Calculated properties

## olivine-type calcium orthogermanate
HSE06 hybrid DFT results
calculated VBM–CBM gap: 5.46 eV

## Sr2PaO4 (space group Pbam, no. 55)
HSE06 hybrid DFT results
calculated VBM–CBM gap: 1.16 eV